When InGaAlP3 (Cm) (at 4 GPa) is calculated with PBE, the cell volume per atom is 21 A^3/atom. When W3Ta3PtAg (Pmmm) (-2.25% (001) biaxial strain) is calculated with r2SCAN, the cell volume per atom is 16 A^3/atom.